## triclinic silver dimolybdate, electron self-trapping
DFT-r2SCAN results
trapping energy: 0.28 eV
level below conduction band: 0.80 eV
distortion energy: 0.52 eV

## CuAu-ordered copper aluminum disulfide, self-localized hole
DFT-r2SCAN results
remark: no self-trapped carrier was found
trapping energy: 0.00 eV

## Sr3Te2S (I4/mmm), self-trapped hole
r²SCAN+rVV10 results
remark: no self-trapped carrier was found
trapping energy: 0.00 eV

## strontium titanate (R-3c), electron self-trapping
DFT-r2SCAN results
remark: By its imaginary polar vibration the perfect crystal would distort at 0 K, and these numbers are for the undistorted form; no self-trapped carrier was found
trapping energy: 0.00 eV

## CsSbPo2 (P2_1/c), self-localized hole
r²SCAN+rVV10 results
remark: no self-trapped carrier was found
trapping energy: 0.00 eV

## Cs5Nb2S4Cl9 (Immm), electron self-trapping
r²SCAN+rVV10 results
trapping energy: 0.69 eV
level below conduction band: 2.04 eV
distortion energy: 1.35 eV
hopping barrier: 0.40 eV

## MgAl2TiO6 (R3), self-localized hole
DFT-r2SCAN results
trapping energy: 0.71 eV
level above valence band: 1.96 eV
distortion energy: 1.25 eV
hopping barrier: 0.20 eV

## In3(PO4)2 (I-43d), self-localized hole
DFT-r2SCAN results
trapping energy: 0.88 eV
level above valence band: 2.04 eV
distortion energy: 1.16 eV

## CuInSeS (Cc), self-trapped electron
DFT-r2SCAN results
remark: no self-trapped carrier was found
trapping energy: 0.00 eV

## SrSiO3 (P-1), self-trapped electron
DFT-r2SCAN results
remark: no self-trapped carrier was found
trapping energy: 0.00 eV

## TeSe (P1), electron self-trapping
r²SCAN+rVV10 results
remark: no self-trapped carrier was found
trapping energy: 0.00 eV

## Sr5Mo2N7 (P-1), self-trapped hole
DFT-r2SCAN results
trapping energy: 0.34 eV
level above valence band: 0.76 eV
distortion energy: 0.42 eV

## C7H14ClN10NdO6 (P-1), self-trapped electron
r²SCAN+rVV10 results
trapping energy: 1.44 eV
level below conduction band: 3.13 eV
distortion energy: 1.69 eV

## KErO2 (R-3m), electron self-trapping
DFT-r2SCAN results
remark: no self-trapped carrier was found
trapping energy: 0.00 eV

## Rb2TbYO4 (P-3m1), electron self-trapping
DFT-r2SCAN results
remark: no self-trapped carrier was found
trapping energy: 0.00 eV

## AgCd2GaS4 (I-42m), self-trapped hole
DFT-r2SCAN results
remark: no self-trapped carrier was found
trapping energy: 0.00 eV